K4ZnAs2 (potassium zinc arsenide) (R-3m), (11-20)-oriented surface, 11.4 Å slab by PET-OMAD-S+D3(BJ) (machine-learned potential) -> surface energy σ 0.45 J/m²